With SevenNet-l3i5+D3(BJ) (machine-learned potential), we obtain for Cd$_{2}$Al$_{2}$Se$_{5}$ (space group P-3m1, trigonal) a volume of 24.3 Å³/atom.

With HSE12s, we obtain for Cd$_{2}$Sn$_{2}$AsBiSb$_{2}$ (space group C2, monoclinic) a volume of 33.8 Å³/atom.

With DFT-LDA, we obtain for SbSe (space group P-3m1, trigonal) a volume of 26.1 Å³/atom.

Calculations on Na3Ba3P2Sb (space group P-62m) with DFT (PBEsol) yield a volume of 29.4 Å³/atom.